Calculated properties

| Formula | Case | Theory | Remark | Impurity segregation energy from the most stable site in the copper bulk (negative if the impurity is bound) [eV] |
|---|---|---|---|---|
| F interstitial at the asymmetric Σ75 (3 -4 0)/(2 -11 10) grain boundary in fcc Cu (misorientation 52.2°) | MLIP stability rank 1/62 (rank 1 most stable), solute coverage 1.04 atoms/nm² | RPBE | not checked against measurements | -1.10 |